Ti on Mo's site in free-standing monolayer MoS2 (2H) under 4% biaxial tension; r2SCAN+rVV10 (remark: a lower bound, as the guest's own compounds aren't counted; not checked against measurements); zero-charge defect formation energy, molybdenum-rich growth conditions, bulk hcp Ti as reference phase: -1.00 eV; zero-charge defect formation energy, sulfur-rich growth conditions, bulk hcp Ti as reference phase: -3.63 eV